First-principles data

compound  symmetry  system  functional  result  experiment
MAX-phase GaV2C  -  -  r2SCAN meta-GGA  lattice constant a 2.917 Å; lattice constant c 12.79 Å; density 6.471 g/cm³; mean distance to the nearest neighbour 2.180 Å; shortest distance from V to its first shell of neighbours 2.010 Å; longest distance from V to its first shell of neighbours 2.010 Å  a = 2.93, c = 12.84 Å (MAX phase), density = 6.39 g/cm³ (theoretical density from lattice parameters)
LiCu2Au  I-4m2, No. 119  (110) plane strained biaxially by +2.4%  r2SCAN meta-GGA  lattice constant a 3.768 Å; lattice constant c 7.651 Å; density 10.13 g/cm³; mean distance to the nearest neighbour 2.611 Å; shortest distance from Au to its first shell of neighbours 2.611 Å; longest distance from Au to its first shell of neighbours 2.716 Å  -
AlIn2Cd3  Cmmm, No. 65  (001) plane strained biaxially by -1.2%  r2SCAN meta-GGA  lattice constant a 5.175 Å; lattice constant b 17.34 Å; lattice constant c 3.079 Å; density 7.140 g/cm³; mean distance to the nearest neighbour 2.956 Å; shortest distance from In to its first shell of neighbours 3.079 Å  -
InCo2Sr2  Immm, No. 71  without spin polarization  r2SCAN meta-GGA  lattice constant a 4.290 Å; lattice constant b 5.552 Å; lattice constant c 9.760 Å; density 5.828 g/cm³; mean distance to the nearest neighbour 2.679 Å  -
LuGa2Al2  I4/mmm  -  r2SCAN meta-GGA  lattice constant a 4.059 Å; density 6.677 g/cm³; mean distance to the nearest neighbour 2.612 Å; shortest distance from Ga to its first shell of neighbours 2.404 Å; longest distance from Ga to its first shell of neighbours 2.571 Å  -
CrNb3C3  R3m, No. 160  (0001) plane strained biaxially by +1.5%  r2SCAN meta-GGA  lattice constant a 3.144 Å; lattice constant c 28.92 Å; density 7.381 g/cm³; mean distance to the nearest neighbour 2.153 Å; shortest distance from Nb to its first shell of neighbours 2.184 Å; longest distance from Nb to its first shell of neighbours 2.275 Å  -
Au2B  Pnnm  at 4 GPa  r2SCAN meta-GGA  lattice constant a 4.996 Å; lattice constant b 4.998 Å; lattice constant c 3.635 Å; density 14.81 g/cm³; mean distance to the nearest neighbour 2.146 Å; mean distance from the Au site to its 3 nearest neighbours 2.240 Å  -
V5Se4  I4/m, No. 87  -  r2SCAN meta-GGA  lattice constant a 9.275 Å; lattice constant c 3.339 Å; density 6.598 g/cm³; mean distance to the nearest neighbour 2.484 Å; shortest distance from Se to its first shell of neighbours 2.465 Å; longest distance from Se to its first shell of neighbours 2.638 Å  -
InGa2B2Bi5  R3m, No. 160  (0001) plane strained biaxially by +2.4%  r2SCAN meta-GGA  lattice constant a 4.383 Å; lattice constant c 53.48 Å; density 7.395 g/cm³; mean distance to the nearest neighbour 2.574 Å; shortest distance from In to its first shell of neighbours 2.858 Å; longest distance from In to its first shell of neighbours 2.913 Å  -
AgH2OCl  Pmma, No. 51  (001) plane strained biaxially by +2%  r2SCAN meta-GGA  lattice constant a 6.299 Å; lattice constant b 4.154 Å; lattice constant c 5.353 Å; density 3.825 g/cm³; mean distance to the nearest neighbour 1.525 Å; shortest distance from Cl to its first shell of neighbours 2.220 Å  -
SrCaIr3Rh  R3m  -  r2SCAN meta-GGA  lattice constant a 5.343 Å; lattice constant c 13.44 Å; density 12.10 g/cm³; mean distance to the nearest neighbour 2.832 Å  -
Zn7Hf6  R-3m, No. 166  -  r2SCAN meta-GGA  lattice constant a 5.199 Å; lattice constant c 28.67 Å; density 11.35 g/cm³; mean distance to the nearest neighbour 2.708 Å  -
PtSnTi2S8  P2/m, No. 10  -  r2SCAN+D3(BJ)  lattice constant a 6.061 Å; lattice constant b 3.507 Å; lattice constant c 11.40 Å; density 4.564 g/cm³; mean distance to the nearest neighbour 2.434 Å; β of the conventional cell 91.13 °  -
Y5LiIn4  P4/mmm  at 2 GPa  r2SCAN meta-GGA  lattice constant a 3.593 Å; lattice constant c 19.63 Å; density 5.966 g/cm³; mean distance to the nearest neighbour 3.196 Å; shortest distance from In to its first shell of neighbours 3.178 Å; longest distance from In to its first shell of neighbours 4.040 Å  -
AsP3  R3m, No. 160  (0001) plane strained biaxially by -1.5%  r2SCAN+D3(BJ)  lattice constant a 3.381 Å; lattice constant c 26.43 Å; density 3.196 g/cm³; mean distance to the nearest neighbour 2.314 Å; shortest distance from P to its first shell of neighbours 2.281 Å; longest distance from P to its first shell of neighbours 2.348 Å  -
Ru5MoTaW  Cm, No. 8  -  DFT (PBEsol)  lattice constant a 8.832 Å; lattice constant b 5.557 Å; lattice constant c 6.444 Å; density 13.92 g/cm³; mean distance to the nearest neighbour 2.601 Å; β of the conventional cell 133.2 °  -
CrGeAl2  I4/mmm, No. 139  P = 15 GPa  DFT (PBEsol)  lattice constant a 3.615 Å; lattice constant c 7.853 Å; density 5.779 g/cm³; mean distance to the nearest neighbour 2.556 Å; shortest distance from Al to its first shell of neighbours 2.556 Å; longest distance from Al to its first shell of neighbours 2.669 Å  -
Ti2YS4I  P4/mmm, No. 123  (001) plane strained biaxially by -1%  r2SCAN meta-GGA  lattice constant a 4.644 Å; lattice constant c 9.445 Å; density 3.585 g/cm³; mean distance to the nearest neighbour 2.457 Å; shortest distance from I to its first shell of neighbours 2.750 Å; longest distance from I to its first shell of neighbours 2.750 Å  -
Ti4CN3  Cmmm, No. 65  uniaxial [010] strain of -1.6%  r2SCAN meta-GGA  lattice constant a 6.050 Å; lattice constant b 8.394 Å; lattice constant c 3.020 Å; density 5.316 g/cm³; mean distance to the nearest neighbour 2.095 Å; shortest distance from Ti to its first shell of neighbours 2.086 Å  -
ScPS4  P-1, No. 2  (001) plane strained biaxially by -1.5%  r2SCAN+D3(BJ)  lattice constant a 6.095 Å; lattice constant b 6.337 Å; lattice constant c 6.713 Å; density 2.650 g/cm³; mean distance to the nearest neighbour 2.113 Å; shortest distance from P to its first shell of neighbours 1.992 Å  -
Cd5S4Se  I4/m  +2% uniaxial strain along [001]  r2SCAN meta-GGA  lattice constant a 8.659 Å; lattice constant c 5.622 Å; density 6.060 g/cm³; mean distance to the nearest neighbour 2.694 Å; shortest distance from S to its first shell of neighbours 2.673 Å; longest distance from S to its first shell of neighbours 2.812 Å  -
BiLu2O2  I4/mmm, No. 139  P = 2.5 GPa  DFT (PBEsol)  lattice constant a 3.742 Å; lattice constant c 12.92 Å; density 10.84 g/cm³; mean distance to the nearest neighbour 2.412 Å; mean distance from the Lu site to its 4 nearest neighbours 2.163 Å  BiLu2O2 (ThCr2Si2 type, I4/mmm) at ambient pressure: a = 3.806, c = 13.063 Å (polycrystal, excess oxygen incorporated using CaO, powder XRD Rietveld)
Rb2O8IBr  I-4m2, No. 119  -  HSE06 hybrid DFT  lattice constant a 5.830 Å; lattice constant c 14.10 Å; density 3.504 g/cm³; mean distance to the nearest neighbour 1.904 Å; shortest distance from Rb to its first shell of neighbours 2.931 Å; longest distance from Rb to its first shell of neighbours 3.405 Å  -
C6H5NO3  P21/m, No. 11  P = 1 GPa  HSE06+D3  lattice constant a 6.690 Å; lattice constant b 5.860 Å; lattice constant c 7.698 Å; density 1.662 g/cm³; mean distance to the nearest neighbour 1.143 Å  -